Formula & Space group & Theory & Result \\
\hline
triclinic Ti-V-Mo compound Ti$_{4}$V$_{2}$Mo$_{5}$ & P-1, #2 & DFT-r2SCAN & second-order elastic constant C$_{45}$ 7.6 GPa; second-order elastic constant C$_{46}$ -13.4 GPa; second-order elastic constant C$_{56}$ 1.5 GPa \\
Sn3(PO4)F3 & R3 & DFT-r2SCAN & second-order elastic constant C$_{15}$ 2.2 GPa \\